First-principles data

| formula | symmetry | method | result |
|---|---|---|---|
| NaTl3Pa2Te6 | C2/m | r2SCAN+rVV10 shifted to the HSE06 gap | refractive index at 589 nm for light polarized nearly perpendicular to the ab plane 3.08; refractive index at 589 nm in a direction 7° from the b axis 3.17; n (λ = 589 nm, E at 8° to a) 3.35 |
| FeAuAl$_2$ | No. 123 | r2SCAN | real permittivity ε′ at 633 nm -4.6; imaginary permittivity ε″ at 633 nm 22 |
| Ir$_2$Cu | No. 164 | r2SCAN | real permittivity ε′ at 633 nm -19; imaginary permittivity ε″ at 633 nm 25 |
| Li2Cr3WO8 | Cc | r2SCAN+U | DOS effective mass m$_d$* of the conduction band 5.8 m_e; electron effective density of states (Nc) at 300 K 3.5e+20 cm^-3; separation between the lowest conduction band and the next one of the same spin 0.00 eV; E$_{CBM}$(opposite spin) − E$_{CBM}$ 0.43 eV; effective mass (holes) 2.4 m_e; hole density-of-states effective mass 1.5 m_e |
| Mg$_4$Ga | No. 74 | r2SCAN | gallium 4s occupation number per atom 1.7; E$_F$-referenced center of mass of the occupied Ga 4s partial DOS -6.15 eV; gallium 4p occupation number per atom 3.6; E$_F$-referenced center of mass of the occupied Ga 4p partial DOS -2.60 eV |
| Sc$_4$PdGa$_3$ | No. 123 | r2SCAN | D(E$_F$) 0.38 per eV per atom |
| CsMo(AsO$_4$)$_2$ | No. 2 | r2SCAN+U | net magnetization 0.1 μ_B/atom |
| Sc$_3$Pt$_3$CuGe$_2$ | No. 189 | r2SCAN | d$_{NN}$(Pt–Ge) 2.54 angstrom; d$_{NN}$(Pt–Cu) 2.56 angstrom; d$_{NN}$(Sc–Cu) 2.68 angstrom |
| C$_7$H$_{14}$N$_2$O$_4$ | No. 2 | r2SCAN+rVV10 | energy above the convex hull 138 meV atom⁻¹; E$_{coh}$ per atom 4.44 eV atom⁻¹; density 1.42 g/cm3 |
| Ni$_3$Mn$_2$Nb(PO$_4$)$_6$ | No. 1 | r2SCAN+U | hole effective mass at 7° from [01$\bar{1}$] 2.7 m_e; valence-band hole effective mass at an angle of 8° to a 3.6 m_e; effective mass of holes at 27° to the ab-plane normal 6.0 m_e |
| ZrCu$_8$In$_3$ | No. 160 | r2SCAN | reflectivity for light of wavelength 450 nm 59 %; reflectivity for light of wavelength 550 nm 65 %; reflectivity for light of wavelength 633 nm 69 %; reflectivity for light of wavelength 650 nm 70 % |
| CaAu(SeO3)2 | C2/c | r2SCAN | EFG tensor eigenvalue V$_{zz}$ for Ca -0.76 ×10²¹ V/m²; η$_Q$(Ca) 0.09; Ca quadrupolar coupling magnitude 0.753 MHz; highest-frequency Ca NQR line 0.161 MHz; EFG tensor eigenvalue V$_{zz}$ for Se -35.3 ×10²¹ V/m²; η$_Q$(Se) 0.17 |